| crystal | system | theory | remark | Bader atomic charge Q of the attacked germanium centre [e] | Bader charge of the leaving selenium [e] |
|---|---|---|---|---|---|
| amorphous-phase GeSe | reaction Ge-Se + HF → Ge-F + H-Se of one molecule with one Ge-Se bond, at one 2.37 Å bond picked as typical, with the attacked Ge bonded to 2 Se and 2 Ge, and the leaving Se to 2 Ge at an angle of 107° to the bond, before the molecule comes | r2SCAN+rVV10 | a learned potential made the glass | 0.53 | -0.63 |